DFT results

Compound  Symmetry  Method  Result
orthorhombic ScPt2Ga  Cmcm, no. 63  r²SCAN  mean atomic volume 16.6 A^3/atom
NiTi2(PO4)3  R-3c  r2SCAN+U shifted to the HSE06 gap  long-wavelength index of refraction 2.77; high-frequency dielectric constant 7.68; refractive index at 589 nm 1.77; long-wavelength birefringence 2.078; birefringence Δn at 589 nm 0.340; photon energy hν at the 1 per micron onset of direct absorption 0.50 eV
monoclinic BaPuO2(TeO3)2  C2/m, no. 12  r2SCAN+rVV10  number of electrons in occupied 5s states per Te atom 1.3; occupied Te 5s band center relative to the valence band maximum -7.91 eV; number of electrons in occupied 5p states per Te atom 1.9; occupied Te 5p band center relative to the valence band maximum -3.89 eV; number of electrons in occupied 2p states per O atom 4.8; occupied O 2p band center relative to the valence band maximum -2.55 eV
tetragonal RuRh6Pd  P4/mmm, no. 123  r²SCAN  mean atomic volume 13.8 A^3/atom